SiO2 on 4H-SiC(1-100), Si atom (bonded to 3 O at 1.62 to 1.69 Å and 1 Si at 2.48 Å; 1.2 Å from the defect's centre; 3.7 Å into the amorphous SiO2 from the interface) at an O vacancy (charge 0; 2.6 Å into the amorphous SiO2 from the interface) in a stack / HSE (remark: one small model of the interface) / IAO partial charge on Si in the ground state: 1.44 e
bare Pd(111), recoil ejection of Pd from the surface, kick along the outward normal to the Pd atom, which has 9 Pd-Pd bonds to the surface and is outermost, 0.79 nm² cell at 0 K, one trajectory after a recoil of 5.729 eV / r²SCAN molecular dynamics / instantaneous Ek of Pd in the surface-normal direction at 159.88 fs: 0.84 eV / instantaneous Ek of Pd in the surface-normal direction at 207.88 fs: 0.58 eV
a-InGaZnO (In:Ga:Zn = 1:1:2), H on metal at an O vacancy holding one H (charge -1; with two electrons trapped on metals) / HSE06 on r²SCAN geometries (remark: such values missed their lab check, which had only other elements; a learned potential made the glass; most sites may ionize in a larger cell; some sites include a lasting rearrangement of the glass; most sites are probably less stable than at charge +1) / absolute ²H quadrupole coupling constant C_Q, averaged over 29 sites: 0.064 MHz / smallest absolute ²H quadrupole coupling constant C_Q among 29 sites: 0.032 MHz / max. absolute ²H QCC (C_Q, 29 sites): 0.101 MHz / standard deviation (1σ) of the magnitude of the ²H quadrupolar coupling constant C_Q over 29 sites: 0.019 MHz / mean absolute value of C_Q(H-2) over the 8 sites bonded to 1 Ga plus 1 Zn: 0.078 MHz / mean absolute value of C_Q(H-2) over the 5 sites bonded to 1 In plus 1 Zn: 0.065 MHz
hexagonal GaN (No. 186), interstitial O at the threading mixed (a+c) dislocation, 1/3⟨11-23⟩ dislocation on (11̄00), line parallel to [0001], energetically preferred core among those found, defect–defect distance along the line 10.4 Å / HSE06 on r²SCAN geometries (remark: the same calculation in r2SCAN missed its lab check in Si; the core shifts or is rebuilt, so it depends on the defects' spacing; may not be converged with the cell's size; the clean core glided as it trapped holes) / binding energy to the dislocation (positive = attractive) at a Fermi level 1 eV above the VBM: 3.91 eV / binding energy to the dislocation (positive = attractive) at a Fermi level 2.79 eV above the VBM: 4.96 eV
the gas-phase ligand exchange MoO2Br2 + TiCl4 → MoO2BrCl + TiBrCl3 / transition-state theory with Eckart tunneling on ωB97M-V//ωB97X-D3(BJ) (remark: not checked against measurements; a lower saddle may exist) / log₁₀ of the second-order rate constant (cm³ molecule⁻¹ s⁻¹) in the infinite-pressure limit at 100 °C: -19.6 / log₁₀ of the second-order rate constant (cm³ molecule⁻¹ s⁻¹) in the infinite-pressure limit at 200 °C: -18.8 / log₁₀ of the second-order rate constant (cm³ molecule⁻¹ s⁻¹) in the infinite-pressure limit at 300 °C: -18.2 / log₁₀ of the second-order rate constant (cm³ molecule⁻¹ s⁻¹) in the infinite-pressure limit at 400 °C: -17.8
single layer of WS₂, one impact of a neutral 25 eV Ar atom, impacting along the normal, in-plane distances 0.49 Å from the uppermost S and 1.42 Å from W 1.6 Å below the top, at 0 K, when the force on the projectile peaks / r²SCAN (remark: not checked against measurements; one trajectory, not a mean) / potential energy change ΔE_pot from the resting slab and far-off projectile: 11.97 eV
fluorinated MgO(111), with 13.1 bridging F per nm², recoil ejection of Mg from the surface, kick along the outward normal to the Mg atom, which has 3 Mg-O and 3 Mg-F bonds to the surface and lies 0.96 Å below the highest atom, 0.91 nm² cell at 0 K / r²SCAN molecular dynamics (remark: not checked against measurements; it probably has to squeeze past another atom) / critical recoil energy: 16.0 eV / ratio of threshold recoil energy to frozen-atom removal energy: 1.26
SiH₂N(CH₃)₂–H bond-breaking step SiH₃N(CH₃)₂* → SiH₂N(CH₃)₂* + H* on Si-terminated NiSi₂(111) with 1.7 PF₃ nm⁻² preadsorbed, surface cell area 1.15 nm² / optB88-vdW//rev-vdW-DF2 (remark: the same calculation in rev-vdW-DF2 missed its lab check on clean surfaces' barriers; the barrier may be too high, as the path starts above the reactants' lowest state; the saddle has no imaginary mode on a rigid slab; any barrier to entering the layer is left out) / ETS − E(gas-phase reactant): -0.81 eV
alpha-cristobalite SiO₂ (101) surface carrying 4.9 × 10¹⁴ single silanols/cm², band of the O-H stretch of hydrogen-bonded OH bonded to Si (the lower in wavenumber of 2 such; one mode per cell) at the reacting site before the step Sn-O-H* + HfCl4 → Sn-O-HfCl3* + HCl (earlier: SnCl4 binds at O-H and loses Cl as HCl, then H2O replaces the grafted group's Cl with OH, releasing HCl (three times)), cell area 1.6 nm² / GGA-PBEsol / d_avg of the bonds involved in the stretching mode: 1.004 Å
tetragonal Bi₂O₂Se (No. 139), cleavage on the (001) plane, anti-ThCr2Si2-type structure, cut between atomic planes 1.81 Å apart, with Se outermost on one side and Bi on the other / r²SCAN / bonds cut per unit area of the cleavage plane: 26.4 per nm² / longitudinal stiffness coefficient C_nnnn along the plane normal n: 127 GPa
gaseous SiI3, name: triiodosilyl radical / binary-encounter-Bethe (BEB) theory on G0W0 levels//ωB97X-D3(BJ) (remark: not checked against measurements) / electron ionization (EI) cross-section peak energy: 52 eV
β-Si₃N₄ (0001) face with 6.0 Si–H/nm² plus 6.0 NH/nm², recoil ejection of SiH from the surface, outward momentum normal to the surface imparted to the entire SiH moiety, attached via 3 Si–N bonds with its Si lying 1.16 Å beneath the topmost atom, 1.50 nm² simulation cell, 0 K / PBEsol on r²SCAN geometries (remark: not checked against measurements) / unrelaxed removal energy of neutral SiH (all atoms fixed): 13.49 eV
freestanding (110)-oriented monoclinic Hf₀.₅Zr₀.₅O₂ (P21/c) thin film with a thickness of 8 cation layers, Hf/Zr alternating plane by plane, after adsorption of 3 NH₃ per side per 38 Å² cell / r²SCAN+rVV10 (remark: not checked against measurements; some molecules are loosely bound and turn easily; sensitive to the arrangement of H) / mean cation Bader charge QB in cation layer 7 from the higher-vacuum-level side: 2.65 e / mean cation Bader charge QB in cation layer 8 from the higher-vacuum-level side: 2.62 e
gaseous Ir(CH3O)3F3 / ωB97M-V//ωB97X-D3(BJ) (remark: the doublet is spin-contaminated, so the true gap may be twice this; strong spin-orbit coupling is left out) / E(S = 1/2) − E(S = 3/2): 16.6 kJ mol⁻¹
S-doped GaP (F-43m, 3.9×10²⁰ cm⁻³, 1.56% of P sites substituted), periodically doped with neutral impurities, r2SCAN cell parameters from before doping, excluding SOC / LAK on r²SCAN geometries (remark: not checked against measurements) / position of the L conduction-band minimum relative to Ec before doping: 0.229 eV / change with doping in the height of the L valley above the conduction band edge: 0.014 eV / undoped-host Γ-valley offset EΓ − Ec: 0.660 eV / Gamma-valley energy shift with respect to the CB edge due to doping: 0.067 eV
V_O near the interface of amorphous Al₂O₃ deposited on monolayer MoS₂, 2.1 Å from interface 1 in a-Al₂O₃, coordinated by 3 Al / HISS (remark: one site in one model; a nearby site is lower; a lower state of another sort isn't counted; includes a wider rearrangement of the stack; not converged with the cell's size; an unsure charge correction; a lower structure may be missing; the same calculation in HSE06 missed its lab check) / effective correlation energy U (negative for negative-U behavior), charge state +1: -1.46 eV
the gas-phase protolysis MoOCl4 + CH3SH → MoO(CH3S)Cl3 + HCl / r²SCAN-D4//ωB97X-D3(BJ) (remark: the same calculation in ωB97M-V missed its lab check on activation energies) / singlet TS enthalpy relative to isolated reactants (T = 298 K): -0.4 kJ mol⁻¹
Ge_2O≡Ge• dangling bond with added SH, near the HfO₂/Ge(001) interface, interface 2 (lower Ge(001) face in contact with HfO₂), 0.3 Å into the Ge / HSE (remark: one site in one model; shallow levels aren't counted; a lower structure may be missing; the passivant also bonds to other atoms; a nearby site is lower; a lower state of another sort isn't counted) / equilibrium charge state at EF = E_VBM of Ge: 2 e / stable charge state with the Fermi level at the conduction band minimum of Ge: 0.00 e
loss of one H atom from adsorbed CHCCHCHCHCCH to the Rh(100) surface, leaving CHCCHCHCHCC* and H* / optB88-vdW//rev-vdW-DF2 (remark: not checked against measurements) / energy of reaction with all species adsorbed separately: 0.30 eV
intact Ga–O bond near the interface of amorphous SiO₂ on a β-Ga₂O₃(2̄01) substrate, 0.0 Å into the β-Ga2O3 from interface 1, total charge 0, reaction: Ga-O + HF → Ga-F + H-O / HISS + transition-state theory with a kT/h prefactor (remark: one path at one site in one model; a route with other bond changes is lower; may include a change elsewhere in the stack; not checked against measurements) / order of magnitude, log10(k/s⁻¹), of the forward rate with zero-point vibrational energy correction at 125 °C: -3.9 / order of magnitude, log10(k/s⁻¹), of the forward rate with zero-point vibrational energy correction at 400 °C: 3.2 / log10 kr (s⁻¹, ZPE-corrected, T = 125 °C): -2.5 / log10 kr (s⁻¹, ZPE-corrected, T = 400 °C): 4.0
rhombohedral TiBaO₃ (No. 160), Ir_Ba, optimal growth conditions for doping, Ir at 0 eV and Ba at -5.47 eV on a chemical-potential scale where the pure elements are 0 / r²SCAN with HSE06 band edges (remark: not checked against measurements) / formation energy E_f of the defect with charge +5 for a Fermi level at the top of the valence band: -3.88 eV / formation energy E_f of the defect with charge +4 for a Fermi level at the top of the valence band: -2.95 eV / formation energy E_f of the defect with charge +3 for a Fermi level at the top of the valence band: -1.74 eV / formation energy E_f of the defect with charge +2 for a Fermi level at the top of the valence band: -0.42 eV / formation energy E_f of the defect with charge +1 for a Fermi level at the top of the valence band: 0.87 eV / formation energy E_f of the defect with charge 0 for a Fermi level at the top of the valence band: 3.61 eV
V_OH defect (one H inside an O vacancy) in a-In-Hf-Zn-O with In:Hf:Zn = 3:1:2, EF = EC, 11 sampled sites capable of trapping electrons / HSE06 (relaxed in HSE06) (remark: a learned potential made the glass; not checked against measurements) / proportion of sites with a stable charge of +1: 91 % / proportion of sites with a stable charge of -1: 9 %
pristine (110) surface of rutile TiO₂, ordered monolayer of the carboxylic acid C13H23F3O2 (R-COOH → RCOO* + H*, R = 12,12,12-trifluorododecyl, H* on a surface anion), 3.92 molecules/nm², 3 per cell / rev-vdW-DF2 (remark: this kind of calculation missed its lab check; sensitive to the slab's thickness; such changes were mostly too negative; not every molecule is bonded to the surface; protons moved, so the layer isn't quite the equation's product) / ΔΦ (vacuum level shift, no band bending): -0.64 eV
wurtzite AlN (No. 186), Si_Al–C_N complex, charge +1, spin 1/2, about Cs symmetry, nucleus: Al with 3 N at 1.87 to 1.91 Å and 1 C at 1.99 Å, 1.99 Å from the atom with the most spin, mean of 2 alike / HSE (remark: the isotropic part lacks core polarization) / ²⁷Al isotropic hyperfine coupling constant: -16.9 MHz / axial part b of the aluminum-27 hyperfine interaction (A∥ = A_iso + 2b): 3.53 MHz
Bi transport along the coincidence interface of Cu(111) with Ru(0001), 13:12 surface cells in registry, relative rotation 16.1°, ruthenium strained by -2.7% and -2.7% / r²SCAN (remark: this method missed its lab check; an idealized interface) / Ea along [1̄01], with any defect formation energy included: 1.39 eV / Ea along [12̄1], with any defect formation energy included: 1.39 eV / minimum activation energy over directions, referenced to bulk diffusion: -0.08 eV / activation energy in the easiest direction minus the bulk value, plus the segregation energy: -0.57 eV
InGaZnO4 (R3m) with Y on 6.25% of the Zn sites (7.7×10²⁰ cm⁻³), crystal with Ga and Zn in separate layers, periodic array of neutral dopants, at the undoped r2SCAN lattice, no spin-orbit coupling / r²SCAN (remark: the same calculation in HSE06 missed its lab check) / c-axis electron conductivity mass of the pristine host under equivalent rigid-band n-type doping: 0.395 m_0 / optical effective mass perpendicular to the c axis (undoped host, rigid bands, same electron concentration): 0.389 m_0
fluorite CaF₂, Fᵢ–Fᵢ complex, minimum-energy configuration at every charge state / HSEsol (remark: the spin is unsure; the supercell may bias an open shell's anisotropy; not checked against measurements) / biaxial strain coefficient of the defect formation energy ((001) plane, tensile positive), lowest value over all orientations, charge state +1, Fermi energy at the valence-band edge: -163 meV/% / max. slope of formation energy vs. (001) biaxial tensile strain across orientational variants of the defect, q = +1, EF = VBM: -149 meV/% / minimum ∂E_form/∂ε over orientations, uniaxial tension along [110] with lateral relaxation, charge state +1, Fermi level at Ev: -53 meV/% / formation energy change per unit tensile strain under [110] uniaxial stress, highest value over orientations, q = +1, EF at the valence band maximum: -28 meV/%
hydroxylated α-Al₂O₃(0001) surface bearing 15.3 bridging OH per nm², reaction O-H* + Si(NMe2)4 → O-Si(NMe2)3* + HNMe2 (first ligand exchange), 1.37 nm² supercell / r²SCAN+rVV10 / equilibrium length of the product's newly created Si-O bond: 1.63 Å
gaseous Hf(NiPr2)(OMe)3, name: (diisopropylamido)trimethoxohafnium / B2GP-PLYP-D3(BJ)//ωB97X-D3(BJ) (remark: not checked against measurements; the ion is at best metastable) / adiabatic electron affinity Eea: -0.72 eV / E(neutral) − E(anion) at the anion's equilibrium geometry: 0.38 eV
TiAlN2 (I41/amd), V on Al's site, an ordered alloy / optB86b-vdW on r²SCAN geometries (remark: not checked against measurements) / solution energy of V relative to bulk V and bulk Al: -0.50 eV
hexagonal Ru (No. 194), S trapped at a vacancy, nearest neighbors of S: 9 Ru / r²SCAN (remark: not checked against measurements; the small cell strains the interstitial, raising its energy) / binding energy Eb between the vacancy and the S interstitial (zero-point vibrations omitted, positive if binding is favourable): 4.90 eV / vacancy trapping energy of interstitial sulfur with zero-point correction (positive when trapping is favorable): 4.96 eV
Ce-doped polar orthorhombic HfO₂ (Pca2₁) with Ce on 12.5% of cation sites, (111) film, -2% biaxial strain, Hf₂₈Ce₄O₆₄ SQS cell, homogeneous polarization switching via the tetragonal phase / DFT-LDA (remark: the same calculation in r2SCAN+rVV10 missed its lab check; the tetragonal structure is distorted; real films switch at far lower fields) / intrinsic switching field from the maximum slope of the energy path, forward: 13.9 MV/cm / intrinsic coercive field for backward switching, from the steepest slope of the energy path: 11.8 MV/cm